{"compound": "HfO2", "space_group": "Pca21", "system": "Ti on Hf's site next to interstitial H, charge -3, spin 1, about C1 symmetry, nucleus: O with 3 Hf at 2.04 to 2.32 Å, 1 H at 2.15 Å and 1 Ti at 2.25 Å, 2.25 Å from the atom with the most spin", "method": "DD-PBE0 on HSE06 geometries", "remark": "the electron may be partly the host's own", "¹⁷O hyperfine coupling (Axx + Ayy + Azz)/3 [MHz]": 1.84, "axial component of the ¹⁷O hyperfine tensor, (A∥ − A_iso)/2 [MHz]": -0.55, "nuclear quadrupole coupling constant of ¹⁷O [MHz]": 0.51, "∫(ρ↑ − ρ↓) dV over the atom's Voronoi cell [electrons]": 0.029}
{"compound": "m-zirconium dioxide", "system": "Os substituting for Zr, charge +1, spin 3/2, about C1 symmetry, nucleus: O with 1 Os at 1.94 Å and 2 Zr at 2.23 to 2.25 Å, 1.94 Å from the atom with the most spin", "method": "DD-PBE0 on HSE06 geometries", "¹⁷O hyperfine coupling (Axx + Ayy + Azz)/3 [MHz]": -3.44, "axial component of the ¹⁷O hyperfine tensor, (A∥ − A_iso)/2 [MHz]": 5.32, "nuclear quadrupole coupling constant of ¹⁷O [MHz]": -4.88, "∫(ρ↑ − ρ↓) dV over the atom's Voronoi cell [electrons]": 0.187}